Calculated properties

amorphous gallium zinc oxide with an atomic Ga:Zn ratio of 2:1, Ga atom (bonded to 4 O; 2.19 Å from the defect) at an O vacancy (charge 0; the missing O was bonded to 3 Ga; nearest metals Ga at 1.5 Å, Ga at 1.9 Å, Ga at 2.2 Å, Ga at 3.1 Å and Zn at 3.4 Å) / HSE06 on r2SCAN geometries (remark: such values missed their lab check; a learned potential made the glass; includes a lasting rearrangement of the glass) / C_Q (e²qQ/h) of ⁷¹Ga 34.9 MHz
alpha-quartz O₂Si, magnesium at the silicon position paired with an interstitial potassium atom (Mg_Si–Kᵢ), minimum-energy configuration at every charge state / HSE06 (remark: depends on the cell's size; not checked against measurements) / V_rel (q = 0) 47.1 Å^3